First-principles data

| Compound | Case | Method | Result |
|---|---|---|---|
| the reactant complex of the gas-phase protolysis Ir(MeCp)(cod) + HCl → Ir(cod)Cl + MeCpH | singlet; MeCpH: 1-methylcyclopentadiene, cod: 1,5-cyclooctadiene | ωB97X-D3(BJ) | r(Ir–C) of the scissile bond 2.19 Å; Mayer bond order (MBO) of the Ir–C bond cleaved during the reaction 1.96; r(H–Cl) of the scissile bond 1.31 Å; Mayer bond order (MBO) of the H–Cl bond cleaved during the reaction 0.87; iridium–chlorine distance for the bond that the reaction forms 3.80 Å; Mayer bond order for the iridium–chlorine bond established in the course of the reaction 0.04 |
| the reactant complex of the gas-phase ligand exchange Ir(CH2CHCH2)(CO)3 + AlH3 → IrH(CO)3 + AlH2(CH2CHCH2) | singlet | ωB97X-D3(BJ) | r(Ir–C) of the scissile bond 2.16 Å; Mayer bond order (MBO) of the Ir–C bond cleaved during the reaction 1.77; r(Al–H) of the scissile bond 1.61 Å; Mayer bond order (MBO) of the Al–H bond cleaved during the reaction 0.95; iridium–hydrogen distance for the bond that the reaction forms 3.43 Å; Mayer bond order for the iridium–hydrogen bond established in the course of the reaction 0.00 |
| reactant complex of the gas-phase protolysis Ir(EtCp)(cod) + HCl → Ir(cod)Cl + EtCpH | singlet; EtCpH: 1-ethylcyclopentadiene, cod: 1,5-cyclooctadiene | ωB97X-D3(BJ) | r(Ir–C) of the scissile bond 2.19 Å; Mayer bond order (MBO) of the Ir–C bond cleaved during the reaction 1.97; r(H–Cl) of the scissile bond 1.31 Å; Mayer bond order (MBO) of the H–Cl bond cleaved during the reaction 0.87; iridium–chlorine distance for the bond that the reaction forms 3.82 Å; Mayer bond order for the iridium–chlorine bond established in the course of the reaction 0.04 |
| the reactant complex of the gas-phase protolysis Ir(CH2CHCH2)(CO)3 + HCOOH → Ir(HCOO)(CO)3 + CH3CHCH2 | singlet | ωB97X-D3(BJ) | r(Ir–C) of the scissile bond 2.14 Å; Mayer bond order (MBO) of the Ir–C bond cleaved during the reaction 1.79; r(H–O) of the scissile bond 0.99 Å; Mayer bond order (MBO) of the H–O bond cleaved during the reaction 0.91; iridium–oxygen distance for the bond that the reaction forms 3.60 Å; Mayer bond order for the iridium–oxygen bond established in the course of the reaction 0.00 |
| gas-phase protolysis Ir(EtCp)(chd) + N2H4 → Ir(NH2NH)(chd) + EtCpH | EtCpH: 1-ethylcyclopentadiene, chd: 1,3-cyclohexadiene | ωB97X-D3(BJ) | Ir–C interatomic distance for the bond that reacts in the first reactant 2.19 Å; Mayer's bond order for the reacting iridium-carbon bond in the first-listed reactant 2.12; Ir Hirshfeld charge (first reactant) 0.15 e; H–N bond length (reacting bond, second reactant) 1.02 Å; H–N Mayer bond order in the second reactant (reacting bond) 0.99 |
| gas-phase ligand exchange Ir(C2H4)2Cp + AlCl3 → Ir(C2H4)2Cl + AlCpCl2 | - | ωB97X-D3(BJ) | Ir–C interatomic distance for the bond that reacts in the first reactant 2.19 Å; Mayer's bond order for the reacting iridium-carbon bond in the first-listed reactant 1.98; Ir Hirshfeld charge (first reactant) 0.20 e; Al–Cl bond length (reacting bond, second reactant) 2.07 Å; Al–Cl Mayer bond order in the second reactant (reacting bond) 1.27; Hirshfeld charge at the Al center of the second reactant 0.54 e |
| the gas-phase protolysis Ir(MeCp)(chd) + CH3OH → Ir(CH3O)(chd) + MeCpH | MeCpH: 1-methylcyclopentadiene, chd: 1,3-cyclohexadiene | ωB97X-D3(BJ) | Ir–C interatomic distance for the bond that reacts in the first reactant 2.18 Å; Mayer's bond order for the reacting iridium-carbon bond in the first-listed reactant 2.12; Ir Hirshfeld charge (first reactant) 0.15 e; H–O bond length (reacting bond, second reactant) 0.96 Å; H–O Mayer bond order in the second reactant (reacting bond) 0.98 |
| the reactant complex of the gas-phase protolysis Ir(EtCp)(cod) + HCOOH → Ir(HCOO)(cod) + EtCpH | singlet; EtCpH: 1-ethylcyclopentadiene, cod: 1,5-cyclooctadiene | ωB97X-D3(BJ) | r(Ir–C) of the scissile bond 2.19 Å; Mayer bond order (MBO) of the Ir–C bond cleaved during the reaction 1.99; r(H–O) of the scissile bond 0.99 Å; Mayer bond order (MBO) of the H–O bond cleaved during the reaction 0.85; iridium–oxygen distance for the bond that the reaction forms 3.51 Å; Mayer bond order for the iridium–oxygen bond established in the course of the reaction 0.00 |
| an intermediate of the gas-phase ligand exchange Ir(CH2CHCH2)(CO)3 + AlH3 → IrH(CO)3 + AlH2(CH2CHCH2) | singlet, with both the old and the new bonds, off the path | ωB97X-D3(BJ) | r(Ir–C) of the scissile bond 2.18 Å; Mayer bond order (MBO) of the Ir–C bond cleaved during the reaction 1.16; r(Al–H) of the scissile bond 1.90 Å; Mayer bond order (MBO) of the Al–H bond cleaved during the reaction 0.22; iridium–hydrogen distance for the bond that the reaction forms 1.65 Å; Mayer bond order for the iridium–hydrogen bond established in the course of the reaction 0.60 |
| an intermediate of the gas-phase ligand exchange Ir(CH2CHCH2)(CO)3 + Si2H6 → IrH(CO)3 + CH2CHCH2SiH2SiH3 | singlet, whose only reacting bonds are the old Ir-C and the new Ir-H | ωB97X-D3(BJ) | r(Ir–C) of the scissile bond 2.17 Å; Mayer bond order (MBO) of the Ir–C bond cleaved during the reaction 0.80; r(Si–H) of the scissile bond 2.68 Å; Mayer bond order (MBO) of the Si–H bond cleaved during the reaction 0.08; iridium–hydrogen distance for the bond that the reaction forms 1.62 Å; Mayer bond order for the iridium–hydrogen bond established in the course of the reaction 0.77 |
| gaseous Ir(CO)(PMe3) | name: carbonyl(trimethylphosphine)iridium | ωB97X-D3(BJ) | centre-to-ligand Ir–C distance 1.876 Å; Ir–P distance 2.326 Å; θ(C–Ir–P) 178 ° |
| gaseous IrCp2⁺ | singlet, cation of: bis(cyclopentadienyl)iridium | ωB97X-D3(BJ) | centre-to-ligand Ir–C distance 2.178 Å; cyclopentadienyl–iridium–cyclopentadienyl angle 180 ° |
| transition state of the gas-phase protolysis Ir(MeCp)(chd) + N2H4 → Ir(NH2NH)(chd) + MeCpH | singlet path; MeCpH: 1-methylcyclopentadiene, chd: 1,3-cyclohexadiene | ωB97X-D3(BJ) | length of the Ir-C bond being cleaved 2.39 Å; Mayer bond order for the Ir-C bond being cleaved 0.83; length of the H-N bond being cleaved 1.29 Å; Mayer bond order for the H-N bond being cleaved 0.38; forming Ir–N bond length 2.09 Å; Mayer bond order (MBO) of the Ir–N bond being formed 0.94 |
| gas-phase silylation Ir(MeCp)(chd) + SiH4 → Ir(SiH3)(chd) + MeCpH | MeCpH: 1-methylcyclopentadiene, chd: 1,3-cyclohexadiene | ωB97X-D3(BJ) | Ir–C interatomic distance for the bond that reacts in the first reactant 2.18 Å; Mayer's bond order for the reacting iridium-carbon bond in the first-listed reactant 2.12; Ir Hirshfeld charge (first reactant) 0.15 e; H–Si bond length (reacting bond, second reactant) 1.48 Å; H–Si Mayer bond order in the second reactant (reacting bond) 0.96 |
| the transition state of the gas-phase silylation Ir(CH2CHCH2)(CO)3 + SiH4 → Ir(SiH3)(CO)3 + CH3CHCH2 | singlet path, step 2 of 2 | ωB97X-D3(BJ) | r(Ir–C) of the scissile bond 2.34 Å; Mayer bond order (MBO) of the Ir–C bond cleaved during the reaction 0.46; r(H–Si) of the scissile bond 2.71 Å; Mayer bond order (MBO) of the H–Si bond cleaved during the reaction 0.03; iridium–silicon distance for the bond that the reaction forms 2.43 Å; Mayer bond order for the iridium–silicon bond established in the course of the reaction 0.78 |
| transition state of the gas-phase protolysis Ir(C2H4)2Cp + N2H4 → Ir(NH2NH)(C2H4)2 + CpH | on the singlet surface | ωB97X-D3(BJ) | length of the Ir-C bond being cleaved 2.27 Å; Mayer bond order for the Ir-C bond being cleaved 0.91; length of the H-N bond being cleaved 1.54 Å; Mayer bond order for the H-N bond being cleaved 0.21; forming Ir–N bond length 2.05 Å; Mayer bond order (MBO) of the Ir–N bond being formed 0.72 |
| the transition state of the gas-phase protolysis Ir(MeCp)(chd) + CH3OH → Ir(CH3O)(chd) + MeCpH | singlet path; MeCpH: 1-methylcyclopentadiene, chd: 1,3-cyclohexadiene | ωB97X-D3(BJ) | length of the Ir-C bond being cleaved 2.31 Å; Mayer bond order for the Ir-C bond being cleaved 0.93; length of the H-O bond being cleaved 1.21 Å; Mayer bond order for the H-O bond being cleaved 0.42; forming Ir–O bond length 2.04 Å; Mayer bond order (MBO) of the Ir–O bond being formed 0.47 |
| the transition state of the gas-phase protolysis IrCp(CO)2 + N2H4 → Ir(NH2NH)(CO)2 + CpH | singlet path | ωB97X-D3(BJ) | length of the Ir-C bond being cleaved 2.39 Å; Mayer bond order for the Ir-C bond being cleaved 0.67; length of the H-N bond being cleaved 1.68 Å; Mayer bond order for the H-N bond being cleaved 0.16; forming Ir–N bond length 2.06 Å; Mayer bond order (MBO) of the Ir–N bond being formed 0.70 |
| the gas-phase ligand exchange Ir(CH2CHCH2)(CO)3 + Al(CH3)3 → Ir(CH3)(CO)3 + Al(CH2CHCH2)(CH3)2 | - | ωB97X-D3(BJ) | Ir–C interatomic distance for the bond that reacts in the first reactant 2.13 Å; Mayer's bond order for the reacting iridium-carbon bond in the first-listed reactant 1.79; Ir Hirshfeld charge (first reactant) 0.07 e; Al–C bond length (reacting bond, second reactant) 1.96 Å; Al–C Mayer bond order in the second reactant (reacting bond) 1.05; Hirshfeld charge at the Al center of the second reactant 0.59 e |
| product complex of the gas-phase protolysis Ir(MeCp)(chd) + N2H4 → Ir(NH2NH)(chd) + MeCpH | singlet; MeCpH: 1-methylcyclopentadiene, chd: 1,3-cyclohexadiene | ωB97X-D3(BJ) | r(Ir–C) of the scissile bond 2.18 Å; Mayer bond order (MBO) of the Ir–C bond cleaved during the reaction 1.21; r(H–N) of the scissile bond 2.42 Å; Mayer bond order (MBO) of the H–N bond cleaved during the reaction 0.00; iridium–nitrogen distance for the bond that the reaction forms 2.07 Å; Mayer bond order for the iridium–nitrogen bond established in the course of the reaction 1.18 |
| transition state of the gas-phase protolysis IrCp(CO)2 + HCOOH → Ir(HCOO)(CO)2 + CpH | on the singlet surface | ωB97X-D3(BJ) | length of the Ir-C bond being cleaved 2.37 Å; Mayer bond order for the Ir-C bond being cleaved 0.81; length of the H-O bond being cleaved 1.23 Å; Mayer bond order for the H-O bond being cleaved 0.45; forming Ir–O bond length 2.11 Å; Mayer bond order (MBO) of the Ir–O bond being formed 0.38 |
| gas-phase ligand exchange Ir(MeCp)(cod) + AlH3 → IrH(cod) + AlH2(MeCp) | cod: 1,5-cyclooctadiene | ωB97X-D3(BJ) | Ir–C interatomic distance for the bond that reacts in the first reactant 2.20 Å; Mayer's bond order for the reacting iridium-carbon bond in the first-listed reactant 1.95; Ir Hirshfeld charge (first reactant) 0.19 e; Al–H bond length (reacting bond, second reactant) 1.59 Å; Al–H Mayer bond order in the second reactant (reacting bond) 0.95; Hirshfeld charge at the Al center of the second reactant 0.49 e |
| gaseous Ir(CO)(PF3) | name: carbonyl(trifluorophosphine)iridium | ωB97X-D3(BJ) | Ir–C distance 1.932 Å; Ir–P distance 2.213 Å; θ(C–Ir–P) 177 ° |
| gaseous Ir(CO)(NO) | name: carbonyl(nitrosyl)iridium | ωB97X-D3(BJ) | Ir–C distance 1.856 Å; Ir–N distance 1.737 Å; θ(C–Ir–N) 121 ° |